Calculated properties

Within DFT-HSE06, Au₂CrO₂ (space group P3̄m1) (-1% biaxial strain in the (0001) plane) (remark: without LO-TO splitting) is found to have a highest zone-center phonon frequency of 609 cm⁻¹.

Within DFT-PBEsol, Nb₅V₂ (space group R3̄m) is found to have a calculated band gap of 0.0 eV.

AgBr3 (space group R-3m) was studied in rSCAN, where its volume equals 31 Å³ per atom.

Within DFT-r2SCAN, Sc3AlN4 (space group I4/mmm) (+0.5% biaxial strain in the (001) plane) is found to have a volume of 11 Å³ per atom.